monoclinic MoAu (P2$_1$/m) was studied in DFT-PBEsol (remark: doubtful), where its electronic density of states near the Fermi level (within about 0.2 eV) equals 0.544 states/eV per atom.
IrAl7 (Cmmm) was studied in vdW-DF, where its electronic density of states near the Fermi level (within about 0.2 eV) equals 0.319 states/eV per atom.
Within WC, monoclinic Mg$_4$Pt$_3$AuGa$_2$ (C2) is found to have an electronic density of states near the Fermi level (within about 0.2 eV) of 0.323 states/eV per atom.
cubic ZrFeRhGa (F$\bar{4}$3m) (-0.75% isotropic strain within the (001) plane) was studied in DFT-PBEsol, where its electronic density of states near the Fermi level (within about 0.2 eV) equals 0.160 states/eV per atom, its mean carrier speed at the Fermi energy equals 2.869 10⁵ m/s, its energy difference ΔE with respect to the unstrained lattice equals 1.641 meV per atom and its mean biaxial stress (tension positive) equals -2.443 GPa.
Within N12-SX, orthorhombic VMo (Cmmm) (in the unit cell of VAl) is found to have an electronic density of states near the Fermi level (within about 0.2 eV) of 0.711 states/eV per atom and a mean carrier speed at the Fermi energy of 6.306 10⁵ m/s.
monoclinic CoGe$_2$N$_2$S$_2$ (C2/m) (under 2 GPa) was studied in DFT (LDA), where its electronic density of states near the Fermi level (within about 0.2 eV) equals 0.365 states/eV per atom.
orthorhombic Pd$_5$Mg (Cmmm) was studied in DFT (LDA), where its electronic density of states near the Fermi level (within about 0.2 eV) equals 1.067 states/eV per atom.
Within r²SCAN+SOC, trigonal NbTaSi$_2$C$_4$ (P3m1) (-1.6% [11$\bar{2}$0] uniaxial strain) is found to have an electronic density of states near the Fermi level (within about 0.2 eV) of 0.355 states/eV per atom, an energy difference ΔE with respect to the unstrained lattice of 3.497 meV per atom and a uniaxial stress (tension positive) of -5.719 GPa.
tetragonal TiCd$_2$Sn (P4/mmm) (in the unit cell of TiAu$_2$Sn) was studied in r²SCAN-L, where its electronic density of states near the Fermi level (within about 0.2 eV) equals 0.378 states/eV per atom and its mean carrier speed at the Fermi energy equals 5.252 10⁵ m/s.
tetragonal Sr$_4$CoAu (P4/mmm) was studied in r²SCAN+rVV10, where its electronic density of states near the Fermi level (within about 0.2 eV) equals 0.781 states/eV per atom, its spin polarization ratio near the Fermi energy equals -21.78 % and its largest atomic spin magnetic moment equals 1.805 μB.
Within DFT-r2SCAN, orthorhombic Ti$_3$ZnAl$_2$ (Cmmm) is found to have an electronic density of states near the Fermi level (within about 0.2 eV) of 0.860 states/eV per atom, a polarization-averaged intraband plasma energy of 4.200 eV and a direction-averaged ρλ of 10.73 10⁻¹⁶ Ω m².
W4Mo3 (R3m) was studied in DFT-HSE06, where its electronic density of states near the Fermi level (within about 0.2 eV) equals 0.365 states/eV per atom.